DFT results

r2SCAN+rVV10 with PBEsol's Born charges and ε∞ predicts that oxygen-deficient Sc-doped rutile TiO$_2$ (2 Ti-site Sc and 1 O vacancy in 8 f.u.) (fully strained single-domain (101) epilayer on MoO$_2$, lowest-energy configuration sampled, SG P1, axes as in ideal rutile, at 0 K and constant strain) (remark: this method missed its lab check; r2SCAN+rVV10 missed a lab check of how strain shifts anatase's soft mode; undoped rutile TiO2 comes out much too soft) has an induced polarization along the film normal at E = 1 MV/cm (softer bias polarity) of 3.25 μC/cm² and a dielectric energy storage density under 1 MV/cm perpendicular to the film for the softer field sign of 1.63 J/cm³.
LDA predicts that rutile-type TiO$_2$ with 1 Hf substituted for Ti per 8 formula units (monodomain P1 film, (101) orientation, epitaxially clamped to SnO$_2$, axes of the rutile aristotype, constant-strain response at 0 K) (remark: the same calculation in r2SCAN+rVV10 missed its lab check; for one orientation of the dopants; the cell is polar, so this may be a frozen ferroelectric's response; r2SCAN+rVV10 missed a lab check of how strain shifts anatase's soft mode; undoped rutile TiO2 comes out much too soft) has an induced polarization along the film normal at E = 1 MV/cm (softer bias polarity) of 11.62 μC/cm² and a dielectric energy storage density under 1 MV/cm perpendicular to the film for the softer field sign of 5.79 J/cm³.
r2SCAN+rVV10 with PBEsol's Born charges and ε∞ predicts that (Al, F) co-doped rutile TiO$_2$ with 1 Al replacing Ti and 1 F replacing O in 8 formula units (most stable configuration found, (001)-oriented film, +2% in-plane biaxial strain, Cm symmetry, axes of the ideal rutile cell, a ≤ b, monodomain, fixed strain, 0 K) (remark: this method missed its lab check; the cell is polar, so this may be a frozen ferroelectric's response; r2SCAN+rVV10 missed a lab check of how strain shifts anatase's soft mode; undoped rutile TiO2 comes out much too soft) has an induced polarization along the film normal at E = 1 MV/cm (softer bias polarity) of 13.11 μC/cm² and a dielectric energy storage density under 1 MV/cm perpendicular to the film for the softer field sign of 6.30 J/cm³.
LDA predicts that oxygen-deficient Al-doped rutile TiO$_2$ (2 Ti-site Al and 1 O vacancy in 8 f.u.) (fully strained single-domain (101) epilayer on IrO$_2$, lowest-energy configuration sampled, SG P1, axes as in ideal rutile, at 0 K and constant strain) (remark: the same calculation in r2SCAN+rVV10 missed its lab check; r2SCAN+rVV10 missed a lab check of how strain shifts anatase's soft mode; undoped rutile TiO2 comes out much too soft) has an induced polarization along the film normal at E = 1 MV/cm (softer bias polarity) of 5.26 μC/cm² and a dielectric energy storage density under 1 MV/cm perpendicular to the film for the softer field sign of 2.61 J/cm³.